First-principles data

1T-zirconium(IV) telluride (space group P-3m1, no. 164), (0001) face by r2SCAN -> surface formation energy 0.05 J/m2
trigonal InGaTeO6 (space group P312, no. 149), (11-22) face by r2SCAN -> surface formation energy 1.36 J/m2
hexagonal Co2Be6B (space group P-62m, no. 189), (21-30) face by r2SCAN -> surface formation energy 1.85 J/m2
CdGa4As2Se4 (space group C222), (041) surface by r2SCAN+rVV10 -> surface formation energy 0.61 J/m2
NdHf3S6 (space group C2/m), (131) surface by r2SCAN+rVV10 -> surface formation energy 0.69 J/m2
orthorhombic aluminium oxide (space group Cmc2_1, no. 36), (101) face by r2SCAN (remark: may be polar) -> surface formation energy 1.43 J/m2; vs measured: Al2O3 (phase not stated): mean surface energy 0.905 J/m² (polycrystal)
red mercury(II) iodide, (001) face by r2SCAN+rVV10 -> surface formation energy 0.11 J/m2
ThRu3C (space group Pm-3m), (221) surface by r2SCAN+rVV10 -> surface formation energy 2.66 J/m2
TiAl2B6 (space group P6/mmm), (0001) surface by r2SCAN -> surface formation energy 1.13 J/m2
orthorhombic LaAcO2Te (space group Cmcm, no. 63), (031) face by r2SCAN+rVV10 -> surface formation energy 0.97 J/m2
Ag2Zn2ThSiO4(AsO4)2 (space group I41/acd), (110) surface by r2SCAN -> surface formation energy 0.86 J/m2
orthorhombic Cd5Si2As6 (space group P2_12_12_1, no. 19), (110) face by r2SCAN+rVV10 (remark: perhaps lowered by a distortion) -> surface formation energy 0.46 J/m2
rhombohedral Zr6N5 (space group R-3m, no. 166), (01-18) face by r2SCAN -> surface formation energy 1.85 J/m2
CsAsTe (space group P-421c), (001) surface by r2SCAN+rVV10 -> surface formation energy 0.21 J/m2
Hg2Ta2O7 (space group Fd-3m), (110) surface by r2SCAN (remark: may be polar) -> surface formation energy 1.28 J/m2
tetragonal MgGe (space group P4/mmm, no. 123), (211) face by r2SCAN -> surface formation energy 0.54 J/m2